the second transition state in the aqueous oxidation of the Si-As bond of SiH2(OH)-AsH2 (a cluster model of arsenic-doped silicon) by H2O2 with NH3, 3 further explicit waters, etchant at 1 mol/L, its parts already together, multistep oxidation; at this point: As-O forms, Si-As breaks, O-O breaks and H transfer; ωB97M-V/SMD//B3LYP-D4; Si-As Wiberg bond order (bond to the leaving group) 0.58; intrinsic atomic orbital charge on the central Si 1.13 e; intrinsic atomic orbital charge on the leaving As -0.26 e
cubic ordered In₀.₂₅Al₀.₇₅As (P4̄3m), fluorine incorporated on the arsenic sublattice, atomically ordered alloy, each species in equilibrium with its pure elemental phase; hybrid DFT (HSE06) (remark: not checked against measurements); formation energy with Fermi level in mid gap -1.43 eV; most stable charge with Fermi level in mid gap 0.00 e; formation energy with Fermi level at valence band top (charge +2) -2.72 eV; formation energy with Fermi level at valence band top (charge 0) -1.43 eV; formation energy with Fermi level at valence band top (charge -2) 2.51 eV
the reaction Ru(EtCp)(dmpd)* → Ru(dmpd)* + (EtCp)* on Ru(10-11), dmpd: 2,4-dimethylpentadienyl; rev-vdW-DF2 (remark: a lower path, on which other bonds change too, may exist; DFT didn't follow the whole path); Ru-C distance in the transition state (breaking bond) 2.17 Å; magnitude of the transition state's imaginary frequency (rigid slab) 95 cm-1; net Bader charge on the adsorbate in the transition state -0.19 e; zero-point correction to the forward barrier -0.07 eV
transition state of the gas-phase addition Mo((CH3)3CN)2Cl2 + BCl3 → Mo(BCl2NC(CH3)3)((CH3)3CN)Cl3, singlet pathway; ωB97X-D3(BJ); magnitude of the imaginary frequency 244 cm-1; total Hirshfeld charge on the first reactant's atoms 0.21 e
interstitial H in a non-crystalline In-Ga-Zn mixed oxide (In:Ga:Zn = 3:1:2 by moles of metal), 168-atom supercell, sample 3; DD-PBE0 (remark: a learned potential made the glass; the activation energy is too high, to judge by measurements; corrected for the glass's own relaxation); long-range migration barrier from the deepest site (charge +1) 1.36 eV
baddeleyite-type hafnium(IV) oxide, titanium–yttrium defect pair (Ti_{Hf}–Y_{Hf}), ground-state structure at each charge state q; hybrid DFT (HSE06) (remark: the pair may not be bound; the supercell may bias an open shell's anisotropy; its two charges lie on unlike sites or axes; not checked against measurements); transition level above the valence band top at a hydrostatic volume change of -1.5% (-2/-3) 5.640 eV; transition level above the valence band top at a hydrostatic volume change of +1.5% (-2/-3) 5.425 eV; transition level above the valence band top at -2% biaxial strain in the (001) plane (-2/-3) 5.799 eV; transition level above the valence band top at +2% biaxial strain in the (001) plane (-2/-3) 5.266 eV; transition level above the valence band top at -1% strain under uniaxial stress along [100] (-2/-3) 5.612 eV; transition level above the valence band top at +1% strain under uniaxial stress along [100] (-2/-3) 5.440 eV
β-Si₃N₄(0001) covered with NH₂ (6.0 nm⁻²) and NH (6.0 nm⁻²), band of the N-H stretch of NH bonded to two Si (one mode per cell) at the reacting site after the step N-H* + HfBr4 → N-HfBr3* + HBr, cell area 1.5 nm²; rev-vdW-DF2 (remark: not checked against measurements; the product may have lower forms); infrared intensity (per cell, field normal to the surface) 0.2 km/mol
reaction Co(tmeda)Cl2* → Co(tmeda)Cl* + Cl* on Co(0001), tmeda: tetramethylethylenediamine; optB88-vdW//rev-vdW-DF2 (remark: this method puts whole depositions too far uphill; a bond is so stretched that an adsorbate may be little more than its pieces; a pose with a barely broken bond is lower); reaction energy (each species adsorbed separately) -0.05 eV
hexagonal tantalum disilicide (P6₂22), unsupported nanowire of diameter 0.83 nm with its axis along [21̄1̄0], made, modeled as a periodic Ta₆Si₁₂ cell of 18 atoms; RPBE on rescaled r2SCAN geometries (remark: this method missed its lab check on elements' work functions; partly reconstructed from the ideal cut); work function 4.49 eV
N₂ on the (321) surface of molybdenum precovered with 12.6 NH species per nm², surface cell area 1.11 nm²; rev-vdW-DF2; net Bader charge on the adsorbate -0.40 e; work function change on adsorption 0.30 eV; highest harmonic wavenumber of the adsorbate 2021 cm-1
amorphous Al2O3 on amorphous InGa3Zn2O8, O vacancy (charge +2; 1.9 Å into the amorphous Al2O3 from the interface; nearest its centre are O at 2.0 Å, Al at 2.2 Å and Al at 2.3 Å) in a stack; PBEsol on HSE06 geometries (remark: atoms' shifts narrowly missed their lab check; one small model of the interface); initial-state O 1s binding-energy shift caused by the defect (one atom 2.0 Å from the defect's centre) 0.92 eV; initial-state Al 2p binding-energy shift caused by the defect (one atom 2.2 Å from the defect's centre) 1.11 eV; initial-state Al 2p binding-energy shift caused by the defect (one atom 2.3 Å from the defect's centre) 0.76 eV; initial-state O 1s binding-energy shift caused by the defect (one atom 2.5 Å from the defect's centre) 0.97 eV; initial-state O 1s binding-energy shift caused by the defect (one atom 2.7 Å from the defect's centre) 1.12 eV; initial-state O 1s binding-energy shift caused by the defect (one atom 2.8 Å from the defect's centre, the lower in value of 2 sorts there) 0.76 eV
the reaction Ti(C6H6)2* → Ti(C6H6)* + C6H6* on Si-terminated C54-TiSi2(111) precovered with 3.9 N(CH3)2 per nm², 1.82 nm² cell; harmonic transition-state theory on optB88-vdW//rev-vdW-DF2 (remark: the same calculation in rev-vdW-DF2 missed its lab check on clean surfaces' barriers; the barrier may be too high, as the path starts above the reactants' lowest state; the layer rearranges into a higher form than its reference, and a lower one may exist; the search may have missed a lower arrangement of the layer; DFT didn't follow the whole path; may be too fast, as any rise to the separated fragments isn't counted); log10 of the forward rate constant in s⁻¹ (200 °C) -9.5; log10 of the forward rate constant in s⁻¹ (300 °C) -5.9; log10 of the forward rate constant in s⁻¹ (400 °C) -3.4; log10 of the reaction probability per collision from the gas (300 °C, if the layer doesn't block it) -16.5
C at the Σ5 symmetric tilt GB in bcc W with boundary plane (310) and tilt axis [001], 1.26 at/nm² of solute; DFT (r2SCAN) (remark: this method missed its lab check); segregation energy from its most stable site in bulk W (negative if bound) (most stable site) -2.88 eV
bilayer of GaSe-type GaInTe2 (Te-In-Ga-Te from the bottom) on GaSe-type GaInTe2 (Te-Ga-In-Te from the bottom) in AbbA BccB stacking, stacking order: bottom → top, anions: uppercase; rev-vdW-DF2 (remark: not checked against measurements); valence band maximum relative to the vacuum above -5.161 eV; conduction band minimum relative to the vacuum above -4.367 eV
•In≡As2O dangling bond with an added F, near the Al₂O₃/InAs(001) interface with In termination, within InAs at 0.5 Å from interface 2, formed by Al₂O₃ and the lower InAs(001) surface ending in a cation plane; HISS (remark: one site in one model; shallow levels aren't counted; a lower structure may be missing; the passivant also bonds to other atoms; includes a wider rearrangement of the stack); stable charge across the gap of InAs 0.00 e
bilayer of boron phosphide on MoSSe (S-Mo-Se from the bottom) sliding from AbA Ba to AbA Cb stacking, anion positions in capital letters, lowest plane first, strained to remove the lattice mismatch; DFT-LDA (remark: not checked against measurements); peak interlayer shear stress (out of AbA Cb stacking) 603 MPa
SiC (F-43m), Nb on Si's site at the perfect screw dislocation, Burgers vector 1/2⟨110⟩, line along ⟨110⟩, core structure: glide set, reconstructed with a double period, one defect per 12.3 Å of line; HSE06 on r2SCAN geometries (remark: the same calculation in r2SCAN missed its lab check in Si); binding energy to the dislocation (positive if they attract, Fermi level 0.49 eV above the valence band) 1.25 eV; binding energy to the dislocation (positive if they attract, Fermi level 2.23 eV above the valence band) 1.82 eV
a 6-atom W cluster on hydroxylated α-Al2O3(0001), with 15.3 bridging OH per nm², lowest form found, unreacted with the surface; HSE06+D3(BJ)//r2SCAN+rVV10 (remark: the same calculation in r2SCAN+rVV10 missed its lab check; the intact adatom is only metastable; rests on an intact structure that is metastable against reacting with the surface); binding energy per atom against isolated adatoms (positive if bound) 3.50 eV
gas-phase dissociation VCl3(NHtBu) → VCl3 + NHtBu; B2GP-PLYP-D3(BJ)//ωB97X-D3(BJ) (remark: not checked against measurements; spin-contaminated); bond dissociation energy at 0 K 2.54 eV
non-crystalline In-Zn oxide of metal composition In:Zn = 2:1, In atom (bonded to 5 O; 2.54 Å from the defect) at an O vacancy (charge 0; the missing O was bonded to 3 In; nearest metals In at 1.9 Å, In at 2.0 Å, In at 2.5 Å, Zn at 3.0 Å and Zn at 3.1 Å); HSE06 on r2SCAN geometries (remark: such values missed their lab check, which had only other elements; a learned potential made the glass); quadrupole coupling C_Q of ¹¹⁵In 230 MHz
hexagonal tantalum(III) nitride (P6̄m2), potassium diffusion by exchange with a vacancy, substituting for Ta, as a complex with a vacant Ta site; RPBE on r2SCAN geometries (remark: not checked against measurements; a structure wasn't relaxed in its final electronic state; activation energies built on it missed their lab check); migration barrier (within the (001) plane) 3.78 eV; upper bound on the migration barrier (in all three dimensions) 4.04 eV; top of the highest hop in which the guest moves (above the lowest guest-vacancy pair) 0.28 eV
additional O atom in a-ZrB₂, averaged over the simulated samples, no tunneling contribution; r2SCAN + harmonic transition-state theory (remark: not checked against measurements; a most stable site has a host atom moved to another place, and a lower one may have been missed; mostly host atoms move at a saddle, so the prefactor is poor; a cell of the glass isn't fully settled; the settled glass's own saddles weren't calculated, which makes the barrier unsure; for H in metallic glasses such barriers are mostly above the measured ones; a learned potential made the glass; may be off by several orders of magnitude); log10 of the diffusivity in m²/s (25 °C) -55.6; log10 of the diffusivity in m²/s (100 °C) -45.7; log10 of the diffusivity in m²/s (400 °C) -28.4
Zn diffusion along the coincidence interface of Ru(0001) with O-terminated α-quartz SiO2(0001), matched at 13:4 surface cells, rotated by 13.9°, SiO2 strained by -0.9% and -0.9%; DFT (PBEsol) (remark: the same calculation in r2SCAN missed its lab check; an idealized interface; metastable, as the host can rebuild around the defect); segregation energy from its most stable site in bulk Ru (negative if bound) -1.23 eV
non-crystalline Ga-Zn oxide of metal composition Ga:Zn = 1:1, O atom (bonded to 1 Ga and 2 Zn; 2.95 Å from the defect) at interstitial H (charge -1; as H on metal; nearest metals Zn at 1.6 Å, Zn at 1.6 Å, Ga at 2.7 Å, Ga at 3.0 Å and Ga at 3.4 Å); DFT (r2SCAN) (remark: not checked against measurements; a learned potential made the glass; usually not the lowest form at this charge; includes a lasting rearrangement of the glass; without the cell's charged background, about 0.2 eV higher per unit of positive charge; with the core hole its sign may differ); initial-state O 1s binding-energy shift (relative to its element's mean in the defect-free film) -0.45 eV; initial-state O 1s binding-energy shift (relative to the same atom without the defect) -0.03 eV